DFT (PBEsol) predicts that HfTiGeSi3 in C2 has a bulk resistivity at room temperature of 12.6 μΩ-cm.

DFT (r2SCAN) predicts that SrY2Al9 in R-3m (on the lattice of LaY2Al9) has a bulk resistivity at room temperature of 28.6 μΩ-cm.

DFT (PBEsol) gives Si$_{3}$C in #160 a bulk resistivity at room temperature of 23.6 μΩ-cm.

DFT (r2SCAN) predicts that HfRh6Ga in P4/mmm has a bulk resistivity at room temperature of 25.5 μΩ-cm.

Experiment gives AuSn (P63/mmc) a resistivity of 10 μΩ cm (nickel arsenide structure, 298 K, approximate). DFT (PBEsol) gives NiAs-type AuSn a bulk resistivity at room temperature of 10.8 μΩ-cm.

DFT (r2SCAN) predicts that CaYRh$_{2}$ in #123 has a bulk resistivity at room temperature of 3.9 μΩ-cm.

DFT (r2SCAN) predicts that Zr$_{2}$TiAu in #131 has a bulk resistivity at room temperature of 56.9 μΩ-cm.

DFT (r2SCAN) gives NiAlGe in #129 a bulk resistivity at room temperature of 15.5 μΩ-cm.

DFT (PBEsol) predicts that IrCu3 in Pmmm (on the lattice of IrRh3) has a bulk resistivity at room temperature of 19.7 μΩ-cm.

DFT (r2SCAN) predicts that MoRu2 in P63/mmc has a bulk resistivity at room temperature of 17.5 μΩ-cm.

DFT (PBEsol) predicts that Mg$_{6}$InSn in #187 has a bulk resistivity at room temperature of 13.8 μΩ-cm.

DFT (PBEsol) predicts that Ti$_{4}$CN$_{3}$ in #166 has a bulk resistivity at room temperature of 15.7 μΩ-cm.

Experimentally, Pt (Fm-3m) has a resistivity of 10 μΩ cm (bulk). DFT (PBEsol) gives Pt in R-3m a bulk resistivity at room temperature of 15.2 μΩ-cm.

DFT (PBEsol) predicts that HfMoTi$_{2}$N$_{4}$ in #25 has a bulk resistivity at room temperature of 35.0 μΩ-cm.

DFT (PBEsol) predicts that IrRh in #166 has a bulk resistivity at room temperature of 5.2 μΩ-cm.

DFT (PBEsol) gives CN2Ta2W in Cm, No. 8 (remark: doubtful) a bulk resistivity at room temperature of 21.3 μΩ-cm.

DFT (PBEsol) gives ScRhPtZn in F-43m a bulk resistivity at room temperature of 15.5 μΩ-cm.

DFT (r2SCAN) gives Pd$_{2}$AgSn$_{2}$ in #164 a bulk resistivity at room temperature of 10.5 μΩ-cm.

DFT (PBEsol) gives La$_{2}$Ag$_{3}$Al in #8 a bulk resistivity at room temperature of 72.1 μΩ-cm.

DFT (r2SCAN) gives TaRhRu2 in I-4m2 (on the lattice of TaRhCu2) a bulk resistivity at room temperature of 13.5 μΩ-cm.

DFT (PBEsol) gives CaYTiPt$_{2}$ in #119 a bulk resistivity at room temperature of 60.4 μΩ-cm.

DFT (r2SCAN) gives ZrHf$_{2}$Ru in #99 (fixed ZrTa$_{2}$Ru cell) a bulk resistivity at room temperature of 31.1 μΩ-cm.

DFT (r2SCAN) predicts that Nb2VSi2 in P4/mbm has a bulk resistivity at room temperature of 47.7 μΩ-cm.

DFT (PBEsol) gives CuNiZn2 in P4/mmm a bulk resistivity at room temperature of 5.5 μΩ-cm.

DFT (PBEsol) predicts that TaSn$_{2}$ in #140 has a bulk resistivity at room temperature of 25.7 μΩ-cm.

DFT (r2SCAN) predicts that TaNbWMo$_{3}$ in #6 has a bulk resistivity at room temperature of 4.4 μΩ-cm.

DFT (r2SCAN) predicts that Mg$_{2}$Y$_{3}$Ag in #123 (fixed Mg$_{2}$Sc$_{3}$Ag cell) has a bulk resistivity at room temperature of 39.0 μΩ-cm.

DFT (PBEsol) predicts that TaAu$_{3}$ in #123 has a bulk resistivity at room temperature of 10.6 μΩ-cm.

DFT (PBEsol) gives C15b MgSnCu$_{4}$ a bulk resistivity at room temperature of 9.1 μΩ-cm.

DFT (PBEsol) gives V$_{4}$Mo$_{3}$ in #166 a bulk resistivity at room temperature of 10.8 μΩ-cm.

DFT (PBEsol) gives BaPtCuZn in #160 a bulk resistivity at room temperature of 23.6 μΩ-cm.

DFT (PBEsol) gives Ta$_{2}$SiP$_{3}$ in #115 (fixed Hf$_{2}$SiP$_{3}$ cell) a bulk resistivity at room temperature of 49.8 μΩ-cm.